First-principles data

ATO-type SiO2 at 295 K and 8 bar, 10% CF4 in N2 by PBE-D4 -> adsorption selectivity S_ads 27.3